According to r2SCAN, Al2Y5Ge (#140) has an electrons outside the atoms per formula unit of 0.12.
At the r2SCAN level, Ca4Cu (C2/m) shows an electrons outside the atoms per formula unit of 0.29.
At the r2SCAN level, Au3Hf2 (#129) shows an electrons outside the atoms per formula unit of 0.03.
According to r2SCAN, LaMg6Cu6 (Immm) has an electrons outside the atoms per formula unit of 0.12.
According to r²SCAN+rVV10, Ba4S (#221) has an electrons outside the atoms per formula unit of 0.36.
At the r²SCAN+rVV10 level, BaSrNi3 (P3m1) shows an electrons outside the atoms per formula unit of 0.06.
According to r2SCAN, Pt2Y5As (#140) has an electrons outside the atoms per formula unit of 0.20.
At the r2SCAN level, ZnCuZr4 (#124) shows an electrons outside the atoms per formula unit of 0.08.